Computed values

PBEsol run on Heusler YCu2In [Fm-3m] finished: density of states within about 0.2 eV of the Fermi energy = 0.346 states/eV per atom, average Fermi velocity = 6.579 10⁵ m/s
PBEsol run on MoCu2Ni [P4/mmm], on the lattice of MoRu2Ni finished: density of states within about 0.2 eV of the Fermi energy = 1.148 states/eV per atom, average Fermi velocity = 2.196 10⁵ m/s, spin polarization around the Fermi energy = -31.42 %, highest spin magnetic moment among all atomic sites = 1.115 Bohr magnetons